When GaInP2 in No. 8 (at 0.5 GPa) is calculated with PBE+D3, the hole effective mass (harmonic mean over directions) is 0.169 mₑ.
We ran WC on InN2Y in No. 166 and found that its hole effective mass (harmonic mean over directions) is 0.642 mₑ.
We ran TASK on GeN4PbSi in No. 24 (remark: doubtful) and found that its hole effective mass (harmonic mean over directions) is 4.268 mₑ.
When a sheet of InSe is calculated with PBEsol (remark: doubtful), the hole effective mass (harmonic mean over directions) is 3.642 mₑ.
When C5Si in No. 156 is calculated with PBEsol, the hole effective mass (harmonic mean over directions) is 0.528 mₑ.
When a sheet of ScGeBiSe4 is calculated with LDA, the hole effective mass (harmonic mean over directions) is 0.391 mₑ.
When tetragonal PbTiO3 in P4mm is calculated with GLLB-SC, the hole effective mass (harmonic mean over directions) is 0.724 mₑ.
We ran PW91 on MoO9Te2 in No. 65 (remark: doubtful: the gap is so narrow that the bands may be inverted) and found that its hole effective mass (harmonic mean over directions) is 1.598 mₑ.
When ScGaO3 in R32 is calculated with LDA (remark: doubtful), the hole effective mass (harmonic mean over directions) is 1.387 mₑ.
We ran PBEsol on AlP2Sc in No. 156 and found that its hole effective mass (harmonic mean over directions) is 2.279 mₑ, its Hill shear modulus is 14.82 GPa, its aggregate Young's modulus Y (VRH) is 41.66 GPa, its elastic stiffness coefficient c11 is 101.6 GPa and its elastic stiffness coefficient c12 is 55.41 GPa.
We ran LDA on SrPbZr2O6 in Pmm2 (-1.6% biaxial strain in the (010) plane) (remark: doubtful) and found that its hole effective mass (harmonic mean over directions) is 1.732 mₑ.
When Au2In2S3Se in No. 5 is calculated with r2SCAN (remark: doubtful), the hole effective mass (harmonic mean over directions) is 1.068 mₑ.
We ran mBJ on MgTe3Zn2 in No. 44 (+2% biaxial strain in the (001) plane) and found that its hole effective mass (harmonic mean over directions) is 0.387 mₑ.
We ran PBE+D3(BJ) on In5Ga3Se6S2 in P3m1 (-1.6% uniaxial strain along [0001]) and found that its hole effective mass (harmonic mean over directions) is 0.157 mₑ, its strain energy per atom is 0.881 meV atom⁻¹ and its stress along the uniaxial loading direction (positive for tension) is -0.634 GPa.
We ran r2SCAN+rVV10 on BaO (barium oxide) in No. 129 (on the lattice of PbO) (remark: doubtful) and found that its hole effective mass (harmonic mean over directions) is 1.473 mₑ.
We ran PBE on GeO7SiY2 in No. 8 (-0.75% uniaxial strain along [001]) (remark: doubtful) and found that its hole effective mass (harmonic mean over directions) is 2.946 mₑ.
We ran r2SCAN on NaAlTe2 in I4/mcm (at 1 GPa) (remark: doubtful) and found that its hole effective mass (harmonic mean over directions) is 0.669 mₑ.
When SSeZn2 in No. 156 (+2% biaxial strain in the (0001) plane) is calculated with PBE, the hole effective mass (harmonic mean over directions) is 0.351 mₑ.
We ran r2SCAN on As3In5P2 in No. 44 and found that its hole effective mass (harmonic mean over directions) is 0.085 mₑ.
When Al3N8Sc3Y2 in No. 8 is calculated with PBE, the hole effective mass (harmonic mean over directions) is 2.536 mₑ.
When Ge2SbScTe5 in No. 156 is calculated with PBEsol, the hole effective mass (harmonic mean over directions) is 0.126 mₑ.
When BaO6PbTi2 in No. 25 (-1.5% biaxial strain in the (001) plane) is calculated with PBEsol (remark: doubtful), the hole effective mass (harmonic mean over directions) is 0.852 mₑ.
We ran PBE+D3(BJ) on Hg3S2Se in No. 5 and found that its hole effective mass (harmonic mean over directions) is 1.720 mₑ.
We ran PBE on GeO8Zr3 in No. 115 and found that its hole effective mass (harmonic mean over directions) is 1.392 mₑ.
We ran PBEsol on wurtzite-derived zinc silicon nitride (+0.75% uniaxial strain along [100]) and found that its hole effective mass (harmonic mean over directions) is 1.167 mₑ, its strain energy per atom is 0.535 meV atom⁻¹ and its stress along the uniaxial loading direction (positive for tension) is 2.341 GPa.
When Sc2Ge2Te5 in P-3m1 (-0.5% uniaxial strain along [11-20]) is calculated with rev-vdW-DF2 (remark: doubtful), the hole effective mass (harmonic mean over directions) is 0.641 mₑ.
We ran GFN1-xTB (tight binding) on C5Si4Sn in No. 119 (+5.4% shear strain between [100] and [001]) and found that its hole effective mass (harmonic mean over directions) is 0.933 mₑ, its strain energy per atom is 15.10 meV atom⁻¹ and its τ_shear is 7.707 GPa.
When Cu2In2SSe3 in No. 5 is calculated with rSCAN (remark: doubtful: the gap is so narrow that the bands may be inverted), the hole effective mass (harmonic mean over directions) is 0.624 mₑ.
We ran r2SCAN on Cd2HgS3 in No. 156 (-1% biaxial strain in the (0001) plane) and found that its hole effective mass (harmonic mean over directions) is 0.200 mₑ.
When Al5GaN6 in No. 123 (on the lattice of Al5InN6) is calculated with PBEsol (remark: doubtful), the hole effective mass (harmonic mean over directions) is 0.542 mₑ.
When Ge2N4Si in No. 9 (+1.5% biaxial strain in the (100) plane) is calculated with PBEsol (remark: doubtful), the hole effective mass (harmonic mean over directions) is 1.408 mₑ and the strain energy per atom is 6.026 meV atom⁻¹.
We ran PBEsol+D3 on CaSi6N8 in Imm2 and found that its hole effective mass (harmonic mean over directions) is 1.475 mₑ.